Simulation summary

Al$_{3}$Mg$_{9}$La in C2/m was studied in r2SCAN, where its CIE L* equals 90, its CIELAB a* (+ red, − green) equals 0.00, its b* (CIELAB color) equals 2 and its chroma in the CIE L*a*b* colour space equals 2.
Ga$_{4}$InPd in I4/mcm was studied in r2SCAN, where its CIE L* equals 88, its CIELAB a* (+ red, − green) equals 1, its b* (CIELAB color) equals -1 and its chroma in the CIE L*a*b* colour space equals 1.
Within r2SCAN, InPd$_{4}$Mg$_{2}$Sb in R$\bar{3}$m is found to have a CIE L* of 68, a CIELAB a* (+ red, − green) of 22, a b* (CIELAB color) of 1 and a chroma in the CIE L*a*b* colour space of 22.
Within r2SCAN, Mo$_{5}$V$_{2}$ in C2/m is found to have a CIE L* of 81, a CIELAB a* (+ red, − green) of -2, a b* (CIELAB color) of 1 and a chroma in the CIE L*a*b* colour space of 2.
HfZrSbP in P-3m1 was studied in r2SCAN, where its CIE L* equals 72, its CIELAB a* (+ red, − green) equals 0.00, its b* (CIELAB color) equals 1 and its chroma in the CIE L*a*b* colour space equals 1.
Ga$_{3}$Au$_{4}$CuY$_{2}$ in P$\bar{4}$m2 was studied in r2SCAN, where its CIE L* equals 79, its CIELAB a* (+ red, − green) equals 8, its b* (CIELAB color) equals 16 and its chroma in the CIE L*a*b* colour space equals 17.
Within r2SCAN, La3Ir2Si3 in Cmcm is found to have a CIE L* of 75, a CIELAB a* (+ red, − green) of -2, a b* (CIELAB color) of 1 and a chroma in the CIE L*a*b* colour space of 2.
InAu$_{5}$Pd$_{6}$ in Cmmm was studied in r2SCAN, where its CIE L* equals 82, its CIELAB a* (+ red, − green) equals 0.00, its b* (CIELAB color) equals 5 and its chroma in the CIE L*a*b* colour space equals 5.